formula, case, theory, remark, ¹⁷O NMR quadrupolar coupling parameter C_Q [MHz], η (EFG)
amorphous InGaZnO4 (a-InGaZnO4), "O atom (bonded to 3 In; 3.96 Å from the defect) at interstitial H (charge -1; as a hydroxyl; nearest metals Zn at 2.3 Å, Ga at 2.3 Å, In at 2.6 Å, Ga at 2.7 Å and Ga at 3.2 Å)", r²SCAN, "such values missed their lab check; a learned potential made the glass; it may ionize in a larger cell; metals trap two of the electrons, and in HSE06 such forms are almost never as stable as charge +1; includes a lasting rearrangement of the glass; the sign means little, as η is near 1", 4.47, 0.98